compound, space group, theory, result
FeTaP2Cl2, P-6m2, PBE+D3(BJ), density of electronic states g(E) within roughly 0.2 eV on either side of the Fermi level 0.445 states/eV per atom; spin polarization near EF 15.11 %; largest local magnetic moment (spin contribution) 0.662 Bohr magnetons
tetragonal MnFeSe2, P-4m2, rev-vdW-DF2, E_form -0.29 eV per atom